DFT results

[ωB97M-V//r2SCAN+rVV10] CF4 on clean anatase TiO2(101), coverage 0.86 × 10¹⁴ cm⁻², molecular state (remark: not checked against measurements): adsorption energy E_ads (negative = exothermic) = -0.30 eV
[optB88-vdW//rev-vdW-DF2] Ti(CH3CH(CH3)O)4 adsorbed on Si-terminated C49-TiSi2(021) (axes a < c < b) (remark: the same calculation in rev-vdW-DF2 missed its lab check): E_ads (negative if bound) = -2.02 eV, ΔE_form (ref. Ti(s), CH4(g), H2O(g), H2(g)) = 1.78 eV
[optB88-vdW//rev-vdW-DF2] Cl* on Si-precovered, Co/Si-terminated CoSi(100) (16.6 Si*/nm²), periodic surface cell of 1.56 square nanometres (remark: the same calculation in rev-vdW-DF2 missed its lab check on clean surfaces; the surface itself rearranges; the layer rearranges into a lower form than its reference): E_ads (negative if bound) = -4.65 eV
[vdW-DF2] CH2 adsorbed on TiN(111), with a full layer of NH in the places of the next N, coverage 1.08 per nm², intact (remark: not checked against measurements; an idealized termination; at best metastable, as a reacted form is lower in r2SCAN+rVV10): adsorption energy E_ads (negative = exothermic) = -2.09 eV